| Crystal | Symmetry | Case | observed | Theory | Result |
|---|---|---|---|---|---|
| VW | R-3m | 4 + 4 superlattice | - | MN15-L | DOS near E_F (about ±0.4 eV) 0.855 states/eV per atom |
| CaPbTi2O6 | Pmm2 | - | - | HSE | calculated minimum vertical band gap 4.329 eV |
| CaSn2O5 | C2/c | - | - | SevenNet-l3i5 (machine-learned potential) | ΔH_f -1.93 eV per atom |
| B3As2N | Cmc21 | - | - | GLLB-SC | harmonic average of the effective mass of holes over crystal directions 0.441 m_0 |
| LaYO4 | P1 | - | - | mBJ | harmonic average of the effective mass of holes over crystal directions 1.780 m_0 |
| NbAgCu4 | F-43m | - | - | HSE | V/N 13.6 Å^3/atom |
| BiMoN3 | Cmcm | (001)-plane biaxial strain: -3% | - | GGA-PBEsol | strain energy 23.38 meV/atom; half-trace of the in-plane stress tensor (compression negative) -9.613 GPa |
| MgCu2In | Fm-3m | - | - | GGA-PBEsol | V/N 15.4 Å^3/atom |
| CsAgO2 | C2/c | - | - | GGA-PBEsol | Debye characteristic temperature from elastic data 164.5 K |
| PdAuSn2 | P-3m1 | - | - | HSE12 | DOS near E_F (about ±0.2 eV) 0.266 states/eV per atom |
| diamond cubic Sn | - | ε_biax = +2% in the (111) plane, all other strains zero | unstrained Sn (α (gray tin), Fd-3m): band gap 0.0 eV (zero-gap) | r2SCAN+SOC | calculated E_gap 0.00 eV |
| Mg2Hg2ZnS5 | Cm | - | - | r²SCAN | V/N 23.2 Å^3/atom |
| Sr2CuO3 | Immm | uniaxial [001] strain of +2%, laterally clamped | - | PET-MAD-S 1.6 (machine-learned potential) | strain energy 3.572 meV/atom; stress along the uniaxial loading direction (positive for tension) 3.804 GPa |
| GaB3As2PSb | Cm | - | - | GGA-PBEsol | V/N 16.1 Å^3/atom |
| Ti5Ir | P4/mmm | - | - | r²SCAN | ab-plane electron-phonon resistivity at 300 K 50.21 micro-ohm cm; e-ph resistivity at 300 K (I ∥ c) 163.8 micro-ohm cm; λ_e-ph 1.239; electronic mean free path at T = 300 K 1.780 nm |
| GaAl4BN6 | Cm | - | - | r²SCAN | harmonic average of the effective mass of holes over crystal directions 0.748 m_0 |
| CdZn3Se3Te | Cm | +3% [001] uniaxial strain | - | MACE-MPA-0 (machine-learned potential) | V/N 27.1 Å^3/atom |
| Ta2W4Ti | R-3m | - | - | optB88-vdW | calculated E_gap 0.00 eV |
| Sn5Ge4Si | Imm2 | at 4 GPa | - | GGA-PBEsol | V/N 26.4 Å^3/atom |
| Ba2AgP | R3m | - | - | r²SCAN | CBM effective mass 0.42 m_0 |
| RbCdClBr2 | P21/m | (001)-plane biaxial strain: +1.5% | - | DFT-LDA | strain energy 1.335 meV/atom; half-trace of the in-plane stress tensor (compression negative) 0.463 GPa |
| SnSi3 | P-4m2 | at 2 GPa | - | HSE12 | calculated E_gap 0.90 eV |
| Co4Ni2Al5In | I4/mmm | - | - | PET-OMat-S (machine-learned potential) | V/N 12.4 Å^3/atom |
| IrPTe | P213 | - | - | HSE | bulk modulus K 178 GPa |